Calculated properties

| Formula | System | Functional | Sphere-integrated magnetic moment on the W after 16.19 fs [μ_B] | Sphere-integrated magnetic moment on the W after 31.59 fs [μ_B] | Sphere-integrated magnetic moment on the W after 49.19 fs [μ_B] | Sphere-integrated magnetic moment on the W after 71.19 fs [μ_B] | Sphere-integrated magnetic moment on the W after 95.39 fs [μ_B] | Sphere-integrated magnetic moment on the W after 127.33 fs [μ_B] |
|---|---|---|---|---|---|---|---|---|
| initially bare W(110), then modified (added H: 7.1 per nm²) | recoil ejection of W from the surface, kick along the outward normal to the W atom, which has 10 W-W and 3 W-H bonds to the surface and lies 1.07 Å below the highest atom, 0.85 nm² cell at 0 K, one trajectory after a recoil of 11.34 eV | r²SCAN molecular dynamics | 0.00 | 1.46 | 2.12 | 2.74 | 3.79 | 4.15 |